Computed values

compound  space group  case  method  remark  result
interstitial carbon in an m-HfO2(010) stack contacted on both sides by TiN(001) electrodes, with an O excess of 7.5 nm⁻²  -  distance to the outermost electrode plane 0.7 Å, interface 1, sheet density 9.4×10¹³ cm⁻²  DFT-PBEsol  one site in one model; another form of the defect shifts it differently; only its sign was checked against measurements  ΔΦe, positive for increasing effective work function 0.02 eV
sinoite (disilicon dinitride oxide)  -  B-N pair (B_Si–N_O), ground-state configuration in each charge state  DFT (r2SCAN)  not checked against measurements  (0/-) level relative to the valence band maximum 1.27 eV; rate of change with pressure of ET − EV for the (0/-1) level 19 meV/GPa; pressure derivative of the (0/-1) level depth below the conduction-band minimum 48 meV/GPa
O3 on Ge(100)(2×1) with a single SH and a single H on each dimer, the SH groups aligned on one side of the row  -  undissociated, 0.78 molecules/nm²  RPBE-D3//r2SCAN+rVV10  not checked against measurements; at best metastable, as a reacted form is lower in r2SCAN+rVV10; a bond of the surface opens  adsorption energy, negative when adsorption is favourable -0.84 eV
GaN (gallium nitride)  -  Fe-Ge pair (Fe_Ga–Ge_Ga), charge 0, spin 2, about C1 symmetry, nucleus: Ga with 4 N at 1.92 to 1.96 Å, 3.15 Å from the atom with the most spin, the higher in isotropic coupling's size of 2 such  PBEsol on HSE06 geometries  -  nuclear quadrupole coupling constant (NQCC) of gallium-69 -7.19 MHz; site spin magnetisation (Voronoi-cell integration) 0.010 electrons
gaseous Hf(OMe)2  -  name: dimethoxohafnium  binary-encounter-Bethe (BEB) theory on G0W0 levels//ωB97X-D3(BJ)  not checked against measurements  total electron-impact ionization cross section at 8 eV 0.784 Å²; total electron-impact ionization cross section at 10 eV 1.78 Å²; total electron-impact ionization cross section at 12 eV 2.84 Å²; total electron-impact ionization cross section at 15 eV 4.60 Å²; total electron-impact ionization cross section at 20 eV 7.72 Å²; total electron-impact ionization cross section at 30 eV 11.8 Å²
atomic Al adsorbed on Al/Cu-terminated η2-CuAl(001) (axes b < c < a)  -  -  RPBE//rev-vdW-DF2  the same calculation in rev-vdW-DF2 missed its lab check  formation energy with respect to Al(s) 0.23 eV
a single F adatom on Os(0001)  -  -  transition-state theory on r2SCAN+rVV10  this method missed its lab check on barriers  Γ_hop per path in the easiest direction at 25 °C 3.3e+09 s⁻¹; Γ_hop per path in the easiest direction at 100 °C 1.4e+10 s⁻¹; Γ_hop per path in the easiest direction at 250 °C 7.6e+10 s⁻¹; Γ_hop per path in the easiest direction at 400 °C 1.9e+11 s⁻¹
non-crystalline In-Zn oxide of metal composition In:Zn = 1:3  -  O atom (neighbours Zn at 1.96 Å (which has 4 O), Zn at 2.05 Å (4 O), Zn at 2.09 Å (4 O), In at 2.16 Å (6 O)), melt-quench model no. 6, without defects, 1 eV smearing, energy calibration from the experimental ZnO peak position  r2SCAN with half a core hole  such values missed their lab check; a learned potential made the glass  rising-edge energy at 0.25 Mb in the O K-edge absorption spectrum 531.58 eV; intensity-weighted mean energy of the O K-edge absorption (528–548 eV) 538.57 eV; energy of the 1st of 3 peaks in the oxygen K-edge X-ray absorption spectrum 535.0 eV; O K-edge absorption peak energy (2nd of 3 peaks) 538.6 eV; energy of the 3rd of 3 absorption maxima at the oxygen K edge 542.7 eV
aqueous-phase reaction Co(CH2N5)2(H2O)4 → Co(CH2N5)2(OH)(H2O)⁻ + 2 H2O + H⁺  -  ligand, in any protonation state: 5-aminotetrazolate  r2SCAN-D4/SMD//B3LYP-D4 with no outer waters and a literature proton hydration energy  the same calculation in ωB97M-V/SMD missed its lab check; the method's mean absolute error on like measurements is 4.0 log units  pK_a at 25 °C 7.7
H-covered Si(110) with one adatom bound to each topmost Si  -  etch step (*Si)Si(OH)3 + H2O2(g) → *Si(OH) + Si(OH)4(g) (H2O2 breaking the last Si-Si back bond; once the site has reacted with 2 H2O), lateral cell size: 1.25 nm²  RPBE//r2SCAN+rVV10  not checked against measurements  adsorption energy E_ads before reaction (negative = exothermic) -0.16 eV
TiSi2  Cmcm  W migration by the vacancy mechanism, on Ti's site, paired with a vacancy of Ti, axes a < c < b, rich limits set by the pure elements or spontaneous vacancies, ignoring other compounds  PBEsol on r2SCAN geometries  the same calculation in r2SCAN missed its lab check; an upper bound; diffusion in real samples may be far faster  Q with thermal equilibrium vacancies (Ti-rich limit) 8.30 eV; Q with thermal equilibrium vacancies (Si-rich limit) 6.29 eV
dissociation of adsorbed WOCl4 into adsorbed WOCl3 and Cl on O-covered, Si-terminated tetragonal WSi2(112) (12.1 O nm⁻²)  -  periodic surface cell of 1.24 square nanometres  harmonic transition-state theory on optB88-vdW//rev-vdW-DF2  the same calculation in rev-vdW-DF2 missed its lab check on clean surfaces' barriers; the barrier may be far too high, as the path may not begin at the reactant's lowest pose; the surface itself rearranges; the layer rearranges into a higher form than its reference, and a lower one may exist; may include a further rebuilding of the surface; a lower path, on which other bonds change too, may exist  log10 of the reactive sticking coefficient at 300 °C, neglecting site blocking by the layer -7.3
gas-phase dissociative electron attachment e⁻ + GeMe3(dmp) → GeMe3⁻ + dmp  -  dmp: 3-dimethylaminopropyl  PBE0-D3(BJ)//ωB97X-D3(BJ)  not checked against measurements  thermochemical reaction threshold ΔE(0 K) 2.10 eV
bixbyite In2O3  Ia-3  Mg on In's site next to Ti on In's site, in its lowest form at each charge  hybrid DFT (HSE06)  not checked against measurements  relaxation volume ΔV_rel of the 0 charge state -12.3 Å^3; minimum dE_f/dε over defect orientations for biaxial tensile strain in the (001) plane, charge state 0 127 meV/%; maximum dE_f/dε over defect orientations for biaxial tensile strain in the (001) plane, charge state 0 145 meV/%; strain sensitivity of the defect formation energy under [110] uniaxial tensile stress, signed minimum over orientations (q = 0) 39 meV/%; highest slope of formation energy vs. tensile strain among defect orientations, uniaxial stress along [110], charge 0 56 meV/%
Zn,O-codoped wurtzite Al0.67Sc0.33N with 8.33% of the cation sites occupied by Zn and 8.33% of the anion sites by O  -  zero external stress, single Al28Sc16Zn4N44O4 SQS cell, lowest-lying free (unconstrained) switching path found, 48-f.u. cell  HSE06 on r2SCAN+rVV10 geometries  -  calculated bandgap energy (at the transition state) 3.43 eV
bare (111)-oriented iridium surface  -  O atom (in C5H7O2; bonded to C, and to Ir of the surface; O-C 1.26 Å, O-surface Ir 2.16 Å) of the adsorbed product of the step Cu(acac)2 → Cu(acac)* + acac*, adsorbate coverage of 0.98 per nm²  r2SCAN on r2SCAN+rVV10 geometries  the product may have lower forms  ground-state Bader charge of O -1.15 e; Bader charge of O with the core hole (hole charge included) -0.73 e; adsorbate Bader electron gain in the core-hole state (overstates charge transfer) 0.74